Simulation summary

HSE gives scandium-doped wurtzite AlN, 41.7% of cation sites, column-ordered along the c direction (single-domain configuration, supercell of Al28Sc20N48, σ_ij = 0 for all components) a piezoelectric coefficient e33 of 2.98 C m⁻², a piezoelectric coefficient e31 of -0.80 C m⁻², a piezoelectric coefficient e15 of -0.21 C m⁻² and an effective thin-film piezoelectric coefficient e31,f of -3.04 C m⁻².